Simulation summary

According to RPBE on r2SCAN geometries, In diffusion by exchange with a vacancy in AuAl2 [Fm-3m] (substitutional on the Al site, paired with V_Al) (remark: not checked against measurements; activation energies built on it missed their lab check) has a migration barrier (in all three dimensions) of 0.87 eV and a top of the highest hop in which the guest moves (above the lowest guest-vacancy pair) of 0.60 eV.